Computed values

crystal & space group & case & method & remark & result & experiment \\
\hline
loss of OH from GeO(OH) to give GeO in the gas phase & - & - & PBE0-D3(BJ)//ωB97X-D3(BJ) & not checked against measurements & BDE at 0 K 1.75 eV & - \\
reaction Rh(cod)(Cp)* + O* → Rh(cyclo[CCHCHCHCH])(cod)* + OH* on Rh(111) precovered with 5.1 O per nm² & - & 1.57 nm² cell, cod: 1,5-cyclooctadiene & harmonic transition-state theory on r²SCAN+rVV10//rev-vdW-DF2 & the same calculation in rev-vdW-DF2 missed its lab check on clean surfaces' barriers; the barrier may be too high, as the path starts above the reactants' lowest state; a lower path, on which other bonds change too, may exist; the slab's lower magnetic state isn't used; may be too fast, as any rise to the separated fragments isn't counted & 200 °C forward rate constant per site at unit coverages, log10(k/s⁻¹) -2.3; 300 °C forward rate constant per site at unit coverages, log10(k/s⁻¹) 0.4; 400 °C forward rate constant per site at unit coverages, log10(k/s⁻¹) 2.2 & - \\
second transition state in the aqueous cleavage of the Ge-Cl bond of Ge(OH)3-Cl by H3PO4 & - & 3 further explicit waters, etchant at 1 mol/L, associative path; at this point: H transfer & ωB97M-V/SMD//B3LYP-D4 & - & Wiberg bond index of the Ge–Cl bond to the leaving group 0.56; IAO net charge q(Ge) of the central atom 1.64 e; leaving-chlorine IAO charge -0.51 e & - \\
Cu & Fm-3m & (430) surface, unreconstructed, vicinal to (110) & r²SCAN+rVV10 on rescaled PBEsol geometries & not checked against measurements & workfunction 4.43 eV & Cu (Fm-3m): work function 4.7 eV (approximate value, photoelectric) \\
β-Si$_3$N$_4$(0001) with 6.0 NH$_2$/nm² and 6.0 NH/nm² & - & band of the bend of CH bonded to two C and Hf (mixed with the C-C stretch of CH bonded to two C and Hf; the 3rd highest in wavenumber of 5 such; 6 modes per cell) at the reacting site after the step N-H* + Hf(MeCp)2Me(OMe) → N-Hf(MeCp)2(OMe)* + CH4, cell area 1.5 nm² & DFT (PBEsol) & not checked against measurements; the product may have lower forms & infrared intensity I$_⊥$ (per cell, field perpendicular to the surface plane) 57 km/mol & - \\
substrate-free HfO$_2$ film 6 cation layers thick, cut parallel to the (001) plane of the monoclinic P21/c crystal & - & 2×1 cell, bare, doped with 1 Si for Hf per 53 Å² cell, dopants in the second cation layer & PBEsol on r²SCAN+rVV10 geometries & not checked against measurements & Si solution energy E$_{sol}$ (α-cristobalite as source, monoclinic HfO$_2$ as by-product) 1.060 eV per Si; change in vacuum-level discontinuity on dopant incorporation (surface near the dopants minus remote surface) -0.20 eV & - \\
bare Pt(111) surface & - & one impact of a neutral 14.3 eV Xe atom, projectile launched 45° from the normal, aimed to miss one top-layer platinum atom by 0.89 Å and another by 1.11 Å, 0 K substrate, depths taken from the highest host atom, negative above it & r²SCAN molecular dynamics & one trajectory, not a mean & instantaneous slab kinetic energy (t = 291.2 fs) 2.47 eV & - \\
amorphous SiO2 with 4.1 OH per nm² & - & reaction tBuCOOH → O2CtBu* + H* (by O-H scission, opening one of the surface's Si-O bonds; tBuCOOH = pivalic acid), 1.45 nm² cell, gas at 10 Pa & transition-state theory on HSE06-D3(BJ)//r²SCAN+rVV10 & r2SCAN+rVV10 missed its lab check on sticking probabilities; one patch of a glass that a learned potential made; the product can fall back, so it assumes a further step that takes 1 s; the slab has a lower form; with estimated vibrations & lg(r$_{net}$ / s⁻¹) per site, competing pathways excluded, T = 150 °C -7.4; lg(r$_{net}$ / s⁻¹) per site, competing pathways excluded, T = 250 °C -8.2; lg(r$_{net}$ / s⁻¹) per site, competing pathways excluded, T = 350 °C -9.3; lg(r$_{net}$ / s⁻¹) per site, competing pathways excluded, T = 450 °C -10.1 & - \\